First-principles data

compound	system	method	remark	result
Al/Co-terminated CoAl(110) with adsorbed Al(C₂H₅)Cl₂	-	rev-vdW-DF2	some starts fell apart, so it may be short-lived	minimum adsorbate–surface Al–Co distance 2.34 angstrom; shortest bond from adsorbate Al to surface Al 3.12 angstrom; minimum adsorbate–surface Cl–Al distance 2.55 angstrom; minimum adsorbate–surface Cl–Co distance 2.37 angstrom; Al–C bond distance in the adsorbate 1.98 angstrom; intramolecular C–C bond length of the adsorbed species 1.53 angstrom
the reaction W((CH3)3CN)* → W* + (CH3)3CN* on Si-terminated tetragonal WSi2(112)	-	harmonic transition-state theory on optB88-vdW//rev-vdW-DF2	the same calculation in rev-vdW-DF2 missed its lab check on barriers; no saddle was found on the path	log10(k_f/s⁻¹) at 200 °C -1.6; log10(k_f/s⁻¹) at 300 °C 0.9; log10(k_f/s⁻¹) at 400 °C 2.7; log10 of the reverse rate coefficient in s⁻¹ per surface site at 300 °C, for unit coverages of the reacting species 9.7
low-density non-crystalline InGaZnO₄ (mass density 4.75 g/cm³)	O atom (bonded to 2 In, 1 Ga and 1 Zn; 3.58 Å from the defect) at interstitial H (charge -1; as a hydroxyl; nearest metals Ga at 2.4 Å, Zn at 2.6 Å, In at 2.8 Å, Zn at 3.3 Å and Zn at 3.4 Å)	LAK on r²SCAN geometries	such values missed their lab check; a learned potential made the glass; metals trap two of the electrons, and in HSE06 such forms are almost never as stable as charge +1; includes a lasting rearrangement of the glass; the sign means little, as η is near 1	nuclear quadrupole coupling constant C_Q of ¹⁷O 2.15 MHz
intermediate in the gas-phase formation of BBr₂Cl and AlBrCl₂ from BBr₃ and AlCl₃ via ligand exchange	singlet state, old and new bonds both present	PW6B95-D3(BJ)//ωB97X-D3(BJ)	not checked against measurements	relative enthalpy at 298 K (vs. separated reactants) -34.6 kJ mol⁻¹
O vacancy filled by one H in amorphous In-Ga-Zn oxide, In:Ga:Zn atomic ratio 2:1:3	averaged across sites	r²SCAN + transition-state theory	a learned potential made the glass; not checked against measurements; in r2SCAN it would probably ionise first at some sites	log₁₀ Γ (Γ in s⁻¹), minimum-barrier H hop between metal sites, charge +1, T = 100 °C -9.5; log₁₀ Γ (Γ in s⁻¹), minimum-barrier H hop between metal sites, charge +1, T = 250 °C -3.0; log₁₀ Γ (Γ in s⁻¹), minimum-barrier H hop between metal sites, charge +1, T = 400 °C 0.6
amorphous TiO2 with 4.1 OH per nm²	tetrakis(dimethylamido)hafnium adsorbed on a full inhibitor layer of bis(dimethylamino)dimethylsilane (bound by SiMe2(NMe2)2 + H* → SiC4H12N* + C2H7N; 2.0 per nm²), less one molecule per cell,, 1.46 nm² cell	transition-state theory on r²SCAN+rVV10	not checked against measurements; one patch of a glass that a learned potential made; with estimated vibrations	Arrhenius activation energy of molecular desorption at 250 °C 1.96 eV; log10 of the pre-exponential for desorption of the adsorbed molecule without reaction, in s⁻¹, at 250 °C 23.0; 150 °C rate constant for desorption as the intact molecule, as log10(k/s⁻¹) -0.3; 250 °C rate constant for desorption as the intact molecule, as log10(k/s⁻¹) 4.1; 350 °C rate constant for desorption as the intact molecule, as log10(k/s⁻¹) 7.2
SiMe3(NMe2) adsorbed on bare hexagonal La2O3(0001)	molecular adsorption, coverage 0.83 nm⁻²	r²SCAN+rVV10	not checked against measurements	E_slab+ads − E_slab − E_ads,free -0.95 eV
single adatom of Rh at a step of type A (square microfacet) on Ir(111)	-	PBEsol	the same calculation in r2SCAN+rVV10 missed its lab check on barriers	upper-terrace surface diffusion activation energy, hop mechanism 0.237 eV; hopping activation energy along the base of the step 1.021 eV; step-descent barrier by hopping, from the upper step edge 0.617 eV; ESB for a descending hop (descent transition state relative to terrace transition state) 0.076 eV; step-down diffusion barrier via atomic exchange, relative to the upper-edge site 0.854 eV; E_ES (exchange), descent saddle relative to terrace saddle 0.313 eV